Calculated properties

## 4H-carborundum, calcium at the carbon position, 4H, hexagonal C site, q=+3, 1 unpaired e⁻, Ca displaced from the lattice site
PBEsol results
remark: rough, as its electronic state depends on the k-points
on-site force constant of Ca (softest direction): 4.6 eV/Å²
on-site force constant of Ca (intermediate direction): 13.1 eV/Å²
on-site force constant of Ca (stiffest direction): 20.9 eV/Å²